Simulation summary

formula, symmetry, system, experimental value, theory, remark, result
Pt2CdZn, -, "(110)-oriented film, thickness ~8 Å, Ag replacing the outermost Cd atoms", -, PBEsol, -, density of electronic states g(E) within roughly 0.2 eV on either side of the Fermi level 0.390 states/eV per atom
YSc4N5 (010), Immm, thickness t = 4.6 Å, -, PET-OMAD-S (machine-learned potential), -, surface formation energy 1.19 J/m2
tetragonal SrHfO3 (100), I4/mcm, thickness t = 11.4 Å, -, vdW-DF-C09, -, ionization energy 5.92 eV
InAs, -, "(10-10)-oriented film, thickness ~8 Å, P replacing the outermost As atoms", -, PBE, -, ionization energy 5.28 eV
Pb5S2Se2Te, R-3m, -, -, LAK, doubtful: it includes the strain energy of another functional's geometry, heat of formation -0.64 eV/atom
In2Sb2TeSe5, -, freestanding sheet, -, PBEsol, doubtful, ionization energy 5.66 eV
Si (111), -, 12.6 Å film with H-terminated surfaces, -, PBEsol, -, electron affinity χ 3.88 eV
Sn3GeO8, Immm, "neutral tin-site vacancy (V_Sn) (site 2 of 2), 24-atom cell, chemical potentials of the pure elements", -, PBE+D3, doubtful: it includes the strain energy of another functional's geometry, E_form 10.75 eV
IrWO5, Amm2, -, -, r2SCAN, -, unit-cell edge length a 3.780 angstrom; lattice parameter b 3.930 angstrom; c-axis lattice parameter 12.39 angstrom
VRuSi (110), F-43m, thickness t = 6.0 Å, -, PBE, -, work function 3.90 eV
thenardite (Na2SO4), Fddd, "(001) surface, 6.2 Å film", -, PBE, -, ionization energy 6.99 eV
TaRu2Al, P4/mmm, -, -, PBE, -, density of electronic states g(E) within roughly 0.2 eV on either side of the Fermi level 0.226 states/eV per atom; Fermi velocity averaged over the Fermi surface 4.905 10⁵ m/s
In4GaP4As, Cm, "germanium at the phosphorus position (Ge_P) (site 1 of 4), on 1 of 12 sublattice sites", -, PET-OMat-S+D3(BJ) (machine-learned potential), -, ΔE_sub 1.32 eV
Cu4Al3, R-3m, "germanium at the aluminum position (Ge_Al) (next to 9 Al and 3 Cu), 16.7% Ge doping", -, PBE, -, density of electronic states g(E) within roughly 0.4 eV on either side of the Fermi level 0.317 states/eV per atom
HfTiB2 (100), Pmn21, thickness t = 7.8 Å, -, PBEsol, -, work function 3.79 eV
WC-type NbN, -, "neutral nitrogen-site vacancy (V_N), supercell size: 36 atoms, chemical potential limit: Nb-rich", -, SevenNet-0 (machine-learned potential), -, E_form 1.22 eV
CdAl2, -, "(100)-oriented film, around 7 Å thick, {110} surface in the parent cubic setting, substitutional Zn on the outermost Cd sites", -, PBEsol, -, work function 4.23 eV
HfTa2NbC4, Cmmm, "neutral hafnium-site vacancy (V_Hf), 32-atom supercell", -, r2SCAN, -, mean outward relaxation of the nearest neighbours around the defect 0.033 angstrom; greatest distance moved by any host atom 0.108 angstrom
FeCoPd2 (110), Pmmm, thickness t = 8.7 Å, -, LDA, -, work function 5.26 eV
Hf2CSn MAX phase, -, "neutral tin antisite on the hafnium site (Sn_Hf), 32-atom supercell", -, PBE, -, density of electronic states g(E) within roughly 0.4 eV on either side of the Fermi level 0.324 states/eV per atom
Nb2CN, P3m1, "neutral niobium-site vacancy (V_Nb) (next to 3 C and 1 N), 36-atom cell, chemical potentials of the pure elements", -, PBE, doubtful: it includes the strain energy of another functional's geometry, E_form 3.19 eV
TiSnSe4, P-3m1, "neutral Se vacancy (next to 3 Ti), 24-atom cell", -, PBE+D3(BJ), -, mean outward relaxation of the nearest neighbours around the defect 0.280 angstrom; greatest distance moved by any host atom 0.294 angstrom
C54-TiSi2 (100), -, thickness t = 6.0 Å, TiSi2 (Fddd): work function = 4.1 eV, PBEsol, -, work function 4.01 eV
KCl (001), -, thickness t = 9.4 Å, "bulk KCl (NaCl structure, Fm-3m): band gap = 8.5 eV (approximate value)", PBE+D3(BJ), -, calculated energy band gap 5.02 eV
α-Si3N4, -, "neutral native silicon interstitial (Si_i), supercell size: 28 atoms, chemical potential limit: Si-rich", -, MACE-MPA-0 (machine-learned potential), -, E_form 4.24 eV
Hf3WAl2C2, P3m1, "neutral hafnium-site vacancy (V_Hf) (site 2 of 3), 32-atom supercell", -, r2SCAN, -, mean outward relaxation of the nearest neighbours around the defect 0.094 angstrom; greatest distance moved by any host atom 0.094 angstrom
YIr2Si2, I4/mmm, -, -, PBE, doubtful: it includes the strain energy of another functional's geometry, heat of formation -1.06 eV/atom
WMo3S7Se, P3m1, "neutral molybdenum antisite on the tungsten site (Mo_W), 48-atom supercell", -, PBE+D3(BJ), -, mean outward relaxation of the nearest neighbours around the defect -0.001 angstrom; greatest distance moved by any host atom 0.006 angstrom
In3AlAs4, R3m, "neutral In vacancy (site 2 of 3), 32-atom cell, from the pure elements", -, PBE, -, E_form 3.10 eV
orthorhombic SrRuO3 (100), -, thickness t = 5.5 Å, SrRuO3 (Pnma): work function = 5.3 eV, PBEsol, -, work function 4.33 eV
WMo2Si6, C222, "(001) surface, 19.7 Å film", -, PBE, -, work function 4.18 eV
Zr3MoC4, R-3m, "neutral oxygen interstitial defect (O_i), 32-atom supercell", -, PBEsol, -, density of electronic states g(E) within roughly 0.4 eV on either side of the Fermi level 0.254 states/eV per atom